Calculated properties

| crystal | space group | method | mean Bader charge (Na) [e] | mean Bader charge (Pm) [e] | mean Bader charge (Hf) [e] | mean Bader charge (S) [e] |
|---|---|---|---|---|---|---|
| Na3Pm3HfS8 | R-3m | r2SCAN+rVV10 | 0.86 | 1.95 | 2.28 | -1.34 |